PBE gives Sn_In in ordered Sc₀.₇₅In₀.₂₅N (space group No. 139) (1 out of 4) an energy of substitution of 0.56 eV.